When an O atom (bonded to 1 In, 1 Ga and 1 Zn; to 2 In, 1 Ga and 1 Zn without the defect; 3.34 Å from the defect) at interstitial H (charge -1; as a hydroxyl; nearest metals In at 2.6 Å, Zn at 2.6 Å, Ga at 2.7 Å, In at 2.7 Å and In at 2.7 Å) in amorphous InGaZnO<sub>4</sub> is calculated with r2SCAN (remark: not checked against measurements; a learned potential made the glass; metals trap two of the electrons, and in HSE06 such forms are almost never as stable as charge +1; without the cell's charged background, about 0.2 eV higher per unit of positive charge; with the core hole its sign may differ), the O 1s binding energy shift without final-state effects, relative to the O average in the defect-free film is -0.14 eV and the ΔE<sub>B</sub>(O 1s, initial state) with respect to the same site in the defect-free cell is -0.40 eV. We ran r2SCAN on an O atom (bonded to 2 Ga and 1 Zn; 2.86 Å from the defect) at an O vacancy holding two H (charge +2; as one H on metal and a hydroxyl; the missing O was bonded to 2 Ga and 1 Zn; nearest metals Ga at 1.9 Å, Ga at 2.0 Å, Zn at 2.9 Å, Ga at 3.3 Å and Ga at 3.3 Å) in amorphous indium gallium zinc oxide with an atomic ratio of In:Ga:Zn = 1:3:2 (remark: not checked against measurements; a learned potential made the glass; without the cell's charged background, about 0.2 eV higher per unit of positive charge; with the core hole its sign may differ) and found that its O 1s binding energy shift without final-state effects, relative to the O average in the defect-free film is 0.84 eV and its ΔE<sub>B</sub>(O 1s, initial state) with respect to the same site in the defect-free cell is 0.39 eV.